Simulation summary

At the HSE06 level, chalcopyrite silver selenogallate shows a complexity factor of the holes in HSE06 of 1.1, a hole mass in HSE06, in the lightest direction of 0.39 mₑ, a hole mass in HSE06, in the heaviest direction of 0.77 mₑ, a least vertical distance from the holes' band to the next, near its edge, in HSE06 of 0.14 eV, an assured complexity factor of the holes in HSE06 of 1.1 and an assured density-of-states mass of the holes in HSE06 of 0.62 mₑ.